Calculated properties

Q: What does dielectric-dependent PBE0 give for amorphous Si0.9Al0.1O1.95 on Si (remark: a learned potential made the glass; this method failed its lab check)?
A: The computed electronic band gap of the insulating layer is 9.319 eV.